Computed values

| Compound | System | Method | Si-F distance (bond that the reaction forms) [Å] | Si-F Mayer bond order (bond that the reaction forms) |
|---|---|---|---|---|
| gas-phase ligand-exchange intermediate (reactants RuF5 + SiH2I2, products RuF4I + SiH2FI) | quartet, with both the old and the new bonds | ωB97X-D3(BJ) | 1.64 | 0.91 |